* zinc-blende cadmium(II) sulfide: G0W0 with the Wannier-Mott model (from r2SCAN) energy of the lowest-lying direct excitonic state at the G₀W₀+BSE level 2.31 eV
* n = 3 Ruddlesden–Popper Sr4Ti3O10: G0W0 with the Bethe-Salpeter equation (from r2SCAN) energy of the lowest-lying direct excitonic state at the G₀W₀+BSE level 3.80 eV, first singlet exciton binding energy using G0W0 levels 0.30 eV
* cotunnite (lead dichloride) (Pnma): G0W0 with the Bethe-Salpeter equation (from r2SCAN) energy of the lowest-lying direct excitonic state at the G₀W₀+BSE level 5.30 eV, theoretical exciton binding energy included in the optical gap 0.41 eV
* barium disilicate (Pmn21): G0W0 with the Bethe-Salpeter equation (from r2SCAN) energy of the lowest-lying direct excitonic state at the G₀W₀+BSE level 7.21 eV, theoretical exciton binding energy included in the optical gap 0.90 eV
* RbNaO (P4/nmm): G0W0 with the Bethe-Salpeter equation (from r2SCAN) energy of the lowest-lying direct excitonic state at the G₀W₀+BSE level 4.34 eV, theoretical exciton binding energy included in the optical gap 0.49 eV
* K2HfS3 (C2/c): G0W0 with the Bethe-Salpeter equation (from r2SCAN) energy of the lowest-lying direct excitonic state at the G₀W₀+BSE level 3.67 eV, theoretical exciton binding energy included in the optical gap 0.53 eV
* Ca2 O12 Si4 Zr1 (P21/m): G0W0 with the Bethe-Salpeter equation (from r2SCAN) energy of the lowest-lying direct excitonic state at the G₀W₀+BSE level 6.78 eV, theoretical exciton binding energy included in the optical gap 1.49 eV
* calcite-type aluminum orthoborate: G0W0 with the Bethe-Salpeter equation (from r2SCAN) energy of the lowest-lying direct excitonic state at the G₀W₀+BSE level 8.27 eV, theoretical exciton binding energy included in the optical gap 1.30 eV
* As1 Ba1 H1 Mg1 (P31m): G0W0 with the Wannier-Mott model (from r2SCAN) energy of the lowest-lying direct excitonic state at the G₀W₀+BSE level 2.85 eV
* ilmenite cadmium titanium oxide (R-3): G0W0 with the Bethe-Salpeter equation (from r2SCAN) energy of the lowest-lying direct excitonic state at the G₀W₀+BSE level 4.47 eV, theoretical exciton binding energy included in the optical gap 0.49 eV
* Si5As3H (C2/m): G0W0 with the Wannier-Mott model (from r2SCAN) energy of the lowest-lying direct excitonic state at the G₀W₀+BSE level 1.80 eV
* Sr2LuSbO6 (R-3): G0W0 with the Bethe-Salpeter equation (from r2SCAN) energy of the lowest-lying direct excitonic state at the G₀W₀+BSE level 5.92 eV, theoretical exciton binding energy included in the optical gap 0.52 eV
* ordered Mg0.5Zn0.5S (I-42d): G0W0 with the Wannier-Mott model (from r2SCAN) energy of the lowest-lying direct excitonic state at the G₀W₀+BSE level 4.44 eV